Calculated properties

At the PET-OMAD-S (machine-learned potential) level, AuHg₃ in Pm3̄m, cubic shows an E_form of 0.07 eV per atom.
At the DFT-PBEsol level, ThOs₂B₂ in Fddd, orthorhombic ((010)-plane biaxial strain: +1.5%, cell clamped out of plane) (remark: without LO-TO splitting) shows a highest-frequency Γ mode without LO–TO splitting of 774 1/cm.